Calculated properties

compound, symmetry, system, functional, remark, result, expt.
perovskite YGaO3, Pnma, -, DFT-PBEsol, -, hole effective mass (harmonic mean over directions) 1.131 mₑ, -
NbRu4Mo, "C2/m, #12", -, DFT-r2SCAN, -, theoretical electronic band gap 0.00 eV, -
SbGaSeTe2, "R3m, #160", at 2 GPa, rev-vdW-DF2, -, average volume per atom 26.7 Å^3/atom, -
C2N2O, "Cmce, #64", -, HSE06+D3, doubtful: two programs disagree under rVV10, average volume per atom 17.9 Å^3/atom, -
Zr2Fe8SiGe3, "Amm2, #38", FM spin arrangement, HISS, -, average volume per atom 15.0 Å^3/atom, -
C16H8F6O6S2, "P-1, #2", at 1.5 GPa, HSE06+D3, doubtful: two programs disagree under rVV10, change in cell volume -8.785 %, -
niobium(II) oxide, "Pm-3m, #221", strained +6.75% in shear between [001] and [110], OFR2, -, electronic density of states near the Fermi level (within about 0.2 eV) 0.398 states/eV per atom; E_strained − E_unstrained 19.98 meV atom⁻¹; shearing stress (τ) 7.594 GPa, -
Co3Si, "P6_3/mmc, #194", +3% axial strain along [1-100] at fixed cross-section, DFT-r2SCAN, -, "electronic density of states near the Fermi level (within about 0.2 eV) 0.964 states/eV per atom; E_strained − E_unstrained 12.76 meV atom⁻¹; uniaxial stress (+ tensile, − compressive) 12.83 GPa", -
TaV3Pd4, Amm2, -, DFT-r2SCAN, -, theoretical electronic band gap 0.00 eV, -
Sc4PAsSb2, P2/m, -, PET-OMAD-S (machine-learned potential), -, average volume per atom 21.5 Å^3/atom, -
Fe4Pt3Mn, "C2/m, #12", -, DFT-HSE06, doubtful: it includes the strain energy of another functional's geometry, formation energy per atom -0.33 eV per atom, -
Mn2CrGeS6, "R3, #146", -, DFT-PBEsol, -, average volume per atom 15.6 Å^3/atom, -
Ca4AgSnN2, "Amm2, #38", -, PET-OMAD-S (machine-learned potential), -, K0 50 GPa, -
Rb2LaSbTe3S, "Pm, #6", -, PET-OMat-S+D3(BJ) (machine-learned potential), -, K0 26 GPa, -
TiScBr6, "R-3, #148", -, SevenNet-l3i5 (machine-learned potential), -, minimum optical phonon frequency ω_min at the Γ point (imaginary modes negative) 57.27 1/cm, -
SnGe4Si7, "Cm, #8", -, GFN1-xTB (tight binding), doubtful: the gap is so narrow that the bands may be inverted, effective mass of electrons 0.30 mₑ, -
SrAuGe2, "Cmcm, #63", +2% (001) biaxial strain, DFT-PBEsol, -, electronic density of states near the Fermi level (within about 0.2 eV) 0.360 states/eV per atom; E_strained − E_unstrained 3.018 meV atom⁻¹; average of the two in-plane principal stresses (tension taken as positive) 1.103 GPa, -
PbTa2O2F8, P-1, on the lattice of PbV2O2F8, DFT-HSE06, -, theoretical smallest valence-to-conduction band gap at the same k-point 5.912 eV, -
RuAgF6, R-3, +1.2% uniaxial strain along [0001], DFT-PBEsol, doubtful, hole effective mass (harmonic mean over directions) 3.428 mₑ, -
VPt4Se8Te2, "P3m1, #156", -, rVV10, -, K0 50 GPa, -
Ni3Si4, C2/m, -, DFT-r2SCAN, -, theoretical electronic band gap 0.00 eV, -
NaLiMgZrSe4, "P2/m, #10", -1.5% strain applied along the [100] axis, DFT-HSE06, -, theoretical electronic band gap 1.27 eV, -
FeCoGa, "I4mm, #107", -, WC, -, magnetic moment per atom 1.14 Bohr magnetons per atom, -
SrAg2, "P6/mmm, #191", -, HSE03, -, theoretical electronic band gap 0.00 eV, -
As8Te3, "R-3m, #166", "under biaxial strain of -4.5% in the (0001) plane, other dimensions fixed", rev-vdW-DF2, -, electronic density of states near the Fermi level (within about 0.4 eV) 0.256 states/eV per atom; average of the two in-plane principal stresses (tension taken as positive) -7.096 GPa, -
SnS2, -, "sheet, -1.2% biaxial strain in its plane", DFT (LDA), -, electron affinity 5.34 eV, -
Ti3Mo, Imma, -, EAM (force field), doubtful: it relaxed to a cell whose proportions differ from the given one's by over 8%, Debye temperature from elastic constants 388.4 K, "Ti0.75Mo0.25 (alloy, bcc (β), Im-3m): Debye temperature 320 K (calorimetric, low-temperature specific heat)"
ZnTiBr6, "Fm-3m, #225", -, vdW-DF, -, K0 28 GPa, -
CaAgSb, Pnma, -, DFT-PBEsol, -, R(589 nm) 48.28 %; optical constant n at 589 nm 4.548; extinction coefficient κ (λ = 589 nm) 2.095; optical constant n at 193 nm 1.284; extinction coefficient κ (λ = 193 nm) 1.839, -
Co5Al, "P4/mmm, #123", -, EAM (force field), doubtful: it relaxed to a cell whose proportions differ from the given one's by over 8%, average volume per atom 12.0 Å^3/atom, -
Ta4ReSe10, Cm, -, DFT-PBEsol, doubtful: it includes the strain energy of another functional's geometry, formation energy per atom -0.75 eV per atom, -
LiHfRh4Zn2, "P4/mmm, #123", -, DFT-PBEsol, -, electronic density of states near the Fermi level (within about 0.2 eV) 0.543 states/eV per atom, -